{"compound": "slab model of the monoclinic Hf₀.₅Zr₀.₅O₂ (-111) surface (P21/c, free-standing, 6 cation layers)", "system": "Nd-doped on Hf sites, 2 Nd and 1 O vacancy per 44 Å² cell, Hf and Zr alternating by plane, bare, dopants in the outermost cation layer", "method": "r2SCAN+rVV10", "remark": "not checked against measurements; the k-mesh can miss a band edge; 4f levels left out", "ionisation energy at the face closer to the dopants [eV]": 5.46, "ionization energy I of the face farther from the dopants [eV]": 6.83, "electron affinity (EA) at the face closest to the dopants [eV]": 1.62, "E_vac − E_CBM at the far surface [eV]": 2.99, "computed band gap (counting any surface states) [eV]": 3.84}
{"compound": "monoclinic ZrO₂", "space_group": "P2₁/c, no. 14", "system": "(N_O–N_O) defect complex, charge +2, spin 1, on the O site with 3 Zr at a mean 2.09 Å and the O site with 3 Zr at a mean 2.09 Å, about C1 symmetry, nucleus: Zr with 6 O at 2.08 to 2.26 Å and 1 N at 2.29 Å, 3.04 Å from the atom with the most spin", "method": "hybrid DFT (HSE06)", "remark": "the ground state is unsure; the isotropic part is numerically unsure by about 3 MHz; the isotropic part lacks core polarization", "a_iso(⁹¹Zr) [MHz]": -22.5}
{"compound": "hydrogen-free a-SiOC containing 9 at.% carbon (Si₄₂C₁₀O₆₄ cell)", "system": "reaction Si-C + H2S → Si-SH + H-C of one molecule with one Si-C bond, for the bond with the lowest-energy transition state found", "method": "r2SCAN on r2SCAN+rVV10 geometries", "remark": "barely checked against measurements; the glass is a bond-switching model; probably about 0.2 eV too low, to judge by coupled cluster on molecules", "reaction barrier measured from the molecule's most stable state beside the bond [eV]": 2.04}
{"compound": "zinc-blende ZnSe", "space_group": "F-43m", "system": "Cu on Zn's site, net spin 1 μB at charge 0 and 0 μB at charge -1", "method": "DFT (r2SCAN)", "remark": "such values missed their lab check", "PL FWHM (0 K, electron capture, initial charge 0) [eV]": 0.13, "emission linewidth at 0 K for hole capture by the -1 charge state [eV]": 0.12}
{"compound": "amorphous In-Zn mixed oxide with a molar In-to-Zn ratio of 2:1", "system": "In atom (bonded to 6 O at 2.08 to 2.40 Å), pristine structure from quench run 3", "method": "r2SCAN with semicore states", "remark": "such values missed their lab check, which had only other elements; a learned potential made the glass", "indium-115 quadrupolar coupling C_Q [MHz]": -155}
{"compound": "Pca2₁ ZrO₂ with 6.25% Ga on cation sites, compensated by vacancies on 1.56% of O sites", "system": "Zr₃₀Ga₂O₆₃ SQS (one configuration), (111) film strained biaxially by +1%, collective polarization reversal, anions crossing the cation planes, Pbcm-mediated", "method": "r2SCAN+rVV10", "remark": "this method missed its lab check; real films switch at far lower fields", "intrinsic coercive field from max. dE/dP along the path, forward switching [MV/cm]": 14.5, "intrinsic coercive field for backward switching, from the steepest slope of the energy path [MV/cm]": 13.8}
{"compound": "SiO₂(101) (α-cristobalite, 4.9 single silanols/nm²)", "system": "band of the bend of OH bonded to Si (mixed with the motion of the slab's own bonds; one mode per cell) at the reacting site before the step O-HfCl3* + H2 → O-HfHCl2* + HCl (earlier: HfCl4 binds at O-H and loses Cl as HCl), cell covering 1.6 square nanometres", "method": "HSE06-D3(BJ)", "remark": "not checked against measurements; less sure, as it couples to atoms that were held", "absolute IR intensity A per cell (E-field perpendicular to the surface) [km/mol]": 40}
{"compound": "anatase TiO₂", "system": "vanadium-on-titanium substitution, total magnetic moment 1 μB for q = 0 and 2 μB for q = -1", "method": "HISS", "remark": "the carrier changes its orbital on the way; the host also self-traps holes; from an extrapolated curve; such barriers missed their lab check, and real ones can be far lower", "classical hole trapping barrier from configuration-coordinate potential energy curves, defect charge -1 before capture [eV]": 1.05}
{"compound": "CH₃OH on N(CH₃)₂/Mo(110) at a precoverage of 4.5 N(CH₃)₂/nm²", "system": "1.12 nm² of surface per periodic cell", "method": "rev-vdW-DF2", "internal C-H bond length of the adsorbate [Å]": 1.10, "internal C-O bond length of the adsorbate [Å]": 1.43, "internal O-H bond length of the adsorbate [Å]": 0.98}
{"compound": "surface-hydroxylated m-HfO₂(-111) (2.3 OH_t and 2.3 OH_br per nm²)", "system": "N atom (bonded to 2 C and Si, and to Hf of the surface) of intact adsorbed SiH3(NEt2), coverage 0.76 × 10¹⁴ cm⁻²", "method": "r2SCAN ΔSCF on r2SCAN+rVV10 geometries", "remark": "not checked against measurements", "core-level N 1s binding-energy shift (relative to N bonded to 2 C and Si in gaseous SiH3(NEt2)) [eV]": -0.95, "initial-state part of the N 1s shift (relative to N bonded to 2 C and Si in gaseous SiH3(NEt2)) [eV]": 0.56, "final-state (screening) part of the N 1s shift (relative to N bonded to 2 C and Si in gaseous SiH3(NEt2)) [eV]": -1.51}
{"compound": "alpha-Al₂O₃", "system": "C_O center", "method": "r2SCAN with HSE06 band edges", "remark": "an unsure finite-size correction; the carriers may be the host's own; a charge may not be stable; the host's gap may be too narrow", "trap level E_t − E_v (5+/4+) [eV]": 0.72, "trap depth E_c − E_t (5+/4+) [eV]": 7.39}
{"compound": "the aqueous cleavage of the Ga-Sb bond of Ga(OH)2(H2O)-SbH2 (a cluster model of GaSb) by HF", "system": "3 further explicit waters, etchant at 1 mol/L, an alternative to the lowest path found, a path on which the metal first binds the new group", "method": "LC-ωPBE-D3(BJ)/SMD//B3LYP-D4", "remark": "this method missed its lab check; the metal has fewer neighbors than in many solids, so may react far more easily than its film; the metal may hold too few waters; ωB97M-V's barriers on metals are below measured ones", "effective activation Gibbs energy at 25 °C (maximum rise above the lowest preceding minimum, reactants included) [kJ mol⁻¹]": 93.4}
{"compound": "Cl-covered RuAl(110) (1.0 Cl/nm² on the terrace)", "system": "etch step *RuCl + *Cl → RuCl2(g) (the Ru is an adatom, and takes Cl from the terrace), simulation cell with a 1.00 nm² cross-section parallel to the surface", "method": "rev-vdW-DF2//r2SCAN+rVV10", "remark": "not checked against measurements; a higher saddle may lie on the way; a lower path may exist; its electronic state is in doubt; r2SCAN+rVV10's magnetism here may be an artefact", "activation energy [eV]": 0.80, "reverse activation energy from the adsorbed products [eV]": 0.51}
{"compound": "amorphous Ga-Zn mixed oxide with a molar Ga-to-Zn ratio of 1:1", "system": "O atom (bonded to 2 Ga and 1 Zn; 2.41 Å from the defect) at interstitial H (charge -1; as H on metal; nearest metals Zn at 1.7 Å, Ga at 1.8 Å, Zn at 2.6 Å, Ga at 2.7 Å and Zn at 2.7 Å)", "method": "LAK on r2SCAN geometries", "remark": "such values missed their lab check; a learned potential made the glass; usually not the lowest form at this charge", "¹⁷O C_Q [MHz]": 4.89}
{"compound": "MgO", "space_group": "Fm-3m, no. 225", "system": "Fe_Mg center, charge +1, spin 5/2, about Oh symmetry, nucleus: Fe with 6 O at 2.05 Å, part of the defect and with the most spin", "method": "DD-PBE0 on HSE06 geometries", "spin density integrated over the atom's Voronoi cell [electrons]": 4.332}
{"compound": "zincblende GaP", "space_group": "F-43m, no. 216", "system": "Os_Ga center, charge 0, spin 1/2, about C3v symmetry, nucleus: P with 4 Ga at 2.36 Å, 5.88 Å from the atom with the most spin, mean of 3 alike", "method": "hybrid DFT (HSE06)", "spin density integrated over the atom's Voronoi cell [electrons]": 0.011, "site-projected net spin of s character (PAW sphere) [electrons]": 0.002, "p-projected spin magnetization within the atom's PAW sphere [electrons]": 0.005}
{"compound": "adsorbate-free wurtzite-structure ZnO(10-10)", "system": "ordered monolayer of the phosphonic acid C11H25O3P (R-PO(OH)2 → RPO3H* + H*, R = undecyl, H* on a surface anion), 2.39 molecules/nm², 2 per cell", "method": "rev-vdW-DF2", "remark": "protons moved, so the layer isn't quite the equation's product", "number of gauche defects in the tails [per cell]": 0, "mean number of surface anchoring bonds [per molecule]": 2, "bond length ⟨r(O_mol–Zn_surf)⟩ [Å]": 1.94}
{"compound": "layered hexagonal ZnO co-doped with 8.33 cat% Li and 8.33 cat% B, held flat", "system": "stress-free, Zn₄₀Li₄B₄O₄₈ SQS supercell, one configuration", "method": "HSE06 on r2SCAN+rVV10 geometries", "remark": "not checked against measurements", "valence band offset relative to the wurtzite phase (anion-aligned) [eV]": 0.12, "ΔCBM vs. wurtzite, anion alignment [eV]": -0.04}
{"compound": "a shorted capacitor of wurtzite Al0.67Sc0.33N (0001) between Ru(0001) electrodes", "system": "8 cation planes thick, ordered alloy with zigzag chains of the rarer cation, hcp Ru strained to fit the film, abrupt single-domain model, with 2/3 N added for each outermost cation at its top interface, at the bottom electrode", "method": "PBEsol on r2SCAN+rVV10 geometries", "remark": "the same calculation in r2SCAN+rVV10 missed its lab check; includes any change in the interface's bonding", "electron barrier with polarization pointing away from the electrode minus that with it pointing toward the electrode [eV]": -0.18}
{"compound": "polar orthorhombic (Pca2_1) Hf₀.₅Zr₀.₅O₂, Si on 3.12% of cation sites, uncompensated O vacancies on 3.12% of O sites", "system": "zero external stress, single Zr₁₆Hf₁₅SiO₆₂ SQS cell, concerted ferroelectric switching via tetragonal geometry", "method": "DFT-PBEsol", "remark": "the same calculation in r2SCAN+rVV10 missed its lab check; real films switch at far lower fields", "intrinsic coercive field from max. dE/dP along the path, forward switching [MV/cm]": 8.2, "intrinsic coercive field for backward switching, from the steepest slope of the energy path [MV/cm]": 5.7}
{"compound": "MgF2(110)", "system": "ligand transfer F* + SnCl4 → Cl* + SnFCl3, which hands Cl to a top Mg atom (originally bonded to 5 F), 1.58 nm² cell", "method": "ωB97M-V//r2SCAN+rVV10", "remark": "r2SCAN+rVV10 missed its lab check on barriers; a higher saddle may lie on the way; a lower path may exist; the product has a lower form; the saddle may be that of another motion", "effective barrier including desorption, defined as the largest rise from any state to a later state [eV]": 2.77}
{"compound": "Re substituting for Ta in amorphous Ta₄₀W₃₅Si₂₅", "system": "site-averaged", "method": "PBEsol on r2SCAN geometries", "remark": "not checked against measurements; a learned potential made the glass; only 2 sites gave a value; sites were chosen for an easy hop of the host's atom", "E_bind to an adjacent Ta vacancy (> 0 for attraction) [eV]": -0.22, "hopping barrier to a neighbouring vacant Ta site [eV]": 1.22, "activation energy offset from tantalum self-diffusion by vacancy hopping (migration energy difference minus vacancy binding energy) [eV]": 0.56}
{"compound": "ZnTe (F-43m) with Br on 6.25% of the Te sites (1.1×10²¹ cm⁻³)", "system": "periodic array of neutral dopants, at the undoped r2SCAN+rVV10 lattice, no spin-orbit coupling", "method": "LAK on r2SCAN geometries", "remark": "the same calculation in HSE06 missed its lab check", "computed E_g(charged) − E_g(neutral) for the undoped host with as many extra electrons in jellium [eV]": -0.010}
{"compound": "otherwise adsorbate-free Si(001)-(2×1) slab containing rebonded SB steps", "system": "reaction CH3* + H* → CH4(g) (recombinative desorption) at the two atoms of the upper terrace's last dimer (Si-CH3 and Si-H), cell cross-section 4.73 nm² parallel to the surface", "method": "RPBE//r2SCAN+rVV10", "remark": "not checked against measurements; other bonds change too; the steps were kept buckled, though a level form with spins is lower in some methods", "reaction energy to the separated products [eV]": 1.26}
{"compound": "zinc-blende GaAs", "space_group": "F-43m", "system": "Mg on Ga's site next to interstitial H, charge 0, atom: As with 3 Ga at 2.42 to 2.43 Å and 1 Mg at 2.48 Å, 2.5 Å from the defect", "method": "r2SCAN ΔSCF", "remark": "such values missed their lab check; one k-point can split like atoms by about 0.3 eV", "ΔBE(As 3d) vs. defect-free bulk [eV]": -0.39, "initial-state contribution to the As 3d core-level shift relative to the perfect crystal [eV]": -0.49, "screening contribution to the As 3d binding-energy shift with respect to the pristine crystal [eV]": 0.10}
{"compound": "aqueous oxidation of the Si-Sb bond of Si(OH)3-SbH2 (a cluster model of antimony-doped silicon) by peracetic acid", "system": "3 further explicit waters, etchant at 1 mol/L, a second alternative to the lowest path found, multistep oxidation", "method": "LC-ωPBE-D3(BJ)/SMD//B3LYP-D4", "remark": "this method missed its lab check; rough, as a constrained structure stands in for a saddle", "effective activation Gibbs energy at 25 °C (maximum rise above the lowest preceding minimum, reactants included) [kJ mol⁻¹]": 99.3}
{"compound": "InGaZnO₄", "space_group": "P2/m, no. 10", "system": "(Vac_Ga–Hf_In) defect complex, ordered cation arrangement, In site with 6 O at 2.19 Å on average, magnetization 0 μB in charge state +2, 1 μB in charge state +1, metastable geometry in both charge states +2 and +1", "method": "r2SCAN + one-dimensional multiphonon theory with HSE06 coupling", "remark": "the same atoms are lower as another defect; the spin is unsure; may be a broken-symmetry spin state; other routes probably dominate; depends on where the coupling is taken; such values missed their lab check badly, and real capture can be far faster", "direct multiphonon electron capture cross-section at room temperature, charge state +2 [cm²]": 7.1e-22}
{"compound": "amorphous Ta₂O₅ surface at a coverage of 4.7 OH per nm²", "system": "N atom (in C8H26HfN4; bonded to 2 C and Hf; one of 2 alike) of reacted Hf(NMe2)4 (turned into C8H26HfN4 (with H2 from the slab, on O)), coverage 0.79 × 10¹⁴ cm⁻²", "method": "r2SCAN ΔSCF on r2SCAN+rVV10 geometries", "remark": "its lab check passed, but had no case like this; one small patch, and a learned potential made the glass; the surface is metastable, as it has a lower form; other products may be lower", "N 1s BE (vs. E_vac of the adsorbate-free surface, one-point calibration to experiment) [eV]": 402.73}
{"compound": "an extra H atom in amorphous Ti42C17N41", "system": "mean over cells, without zero-point energy", "method": "PBEsol on rescaled r2SCAN geometries", "remark": "not checked against measurements; a learned potential made the glass", "incorporation energy per atom at the most stable site (H₂ gas reference) [eV]": -0.68}
{"compound": "wurtzite GaN", "space_group": "P6₃mc, no. 186", "system": "Pt_Ga center, charge +1, spin 1, about Cs symmetry, nucleus: Ga with 4 N at 1.94 to 1.95 Å, 3.28 Å from the atom with the most spin, mean of 2 alike", "method": "r2SCAN on HSE06 geometries", "remark": "the ground state is unsure; rough, as it's sensitive to the k-mesh; the isotropic part lacks core polarization; in a test radical the isotropic part was over 25% off the all-electron value", "A_iso(⁶⁹Ga) [MHz]": -10.9, "Ga-69 dipolar hyperfine constant A_dip (A∥ = A_iso + 2A_dip) [MHz]": 1.15}
{"compound": "HfZrO4", "space_group": "Pc", "system": "Sr on Hf's site next to Ti on Hf's site, polar orthorhombic phase, Hf and Zr in alternate (001) planes, charge -1, spin 1/2, about C1 symmetry, nucleus: Zr with 7 O at 2.02 to 2.30 Å, 3.97 Å from the atom with the most spin", "method": "r2SCAN on HSE06 geometries", "remark": "this charge is never the stable one", "quadrupolar coupling constant of ⁹¹Zr [MHz]": 22.1, "spin density integrated over the atom's Voronoi cell [electrons]": 0.009}
{"compound": "the reaction Ti(CH3)2* + H* → Ti(CH3)* + CH4* on Si/Ti-terminated Ti5Si3(0001)", "method": "rev-vdW-DF2", "remark": "this method missed its lab check; the program warned about an electronic state; only an estimate, as no saddle converged", "activation barrier from reactants adsorbed at infinite separation [eV]": 1.90}